Calculations on Se substituting for Ta in beta-TaNO in P21/c (1 in 8) with PBEsol (remark: doubtful: the moment doesn't fit the electron count, so bands are partly filled on this k-mesh) yield a net spin moment of the cell of 0.871 μB and a largest spin moment on one atom of 0.245 μB.

With WC, we obtain for the Ru_Hf defect in scheelite HfGeO4 (25% Ru substitution) a net spin moment of the cell of 2 μB and a largest spin moment on one atom of 1.430 μB.